{"compound": "a-InGaZnO4 (cooling rate 3 K/ps)", "system": "O atom (bonded to 1 In, 1 Ga and 2 Zn; 3.17 Å from the defect) at interstitial H (charge -1; as a hydroxyl; nearest metals In at 2.5 Å, Zn at 2.6 Å, In at 2.6 Å, Ga at 2.8 Å and Zn at 2.8 Å)", "method": "HSE06 on r2SCAN geometries", "remark": "such values missed their lab check; a learned potential made the glass; it may ionize in a larger cell; metals trap two of the electrons, and in HSE06 such forms are almost never as stable as charge +1", "electric quadrupole coupling constant C_Q of the O-17 nucleus [MHz]": 2.49}